[DFT (r2SCAN)] As11Si15 (P2/m, no. 10), temperature: 300: 4-phonon to total scattering rate ratio for heat-carrying modes (phonon BTE, r2SCAN, 300 K) = 9.0 %, mean free path above which phonons carry half of the heat at 300 K (Boltzmann transport, r²SCAN) = 178.0 nm
[r²SCAN+rVV10] magnesium vanadium sulfide Mg3VS4 (R-3m, no. 166), temperature: 300: 4-phonon to total scattering rate ratio for heat-carrying modes (phonon BTE, r2SCAN, 300 K) = 14.0 %, mean free path above which phonons carry half of the heat at 300 K (Boltzmann transport, r²SCAN) = 16.1 nm
[DFT (r2SCAN)] zinc manganese oxide Zn2MnO3 (Cmc21, no. 36), temperature: 300: 4-phonon to total scattering rate ratio for heat-carrying modes (phonon BTE, r2SCAN, 300 K) = 17.1 %, mean free path above which phonons carry half of the heat at 300 K (Boltzmann transport, r²SCAN) = 48.3 nm, r2SCAN isotope effect P = (κ_pure − κ_nat)/κ_nat on the lattice thermal conductivity at 300 K = 4.0 %
[DFT (r2SCAN)] GaGe2Mn2N5 (C222, no. 21), temperature: 300: 4-phonon to total scattering rate ratio for heat-carrying modes (phonon BTE, r2SCAN, 300 K) = 5.4 %, mean free path above which phonons carry half of the heat at 300 K (Boltzmann transport, r²SCAN) = 250.8 nm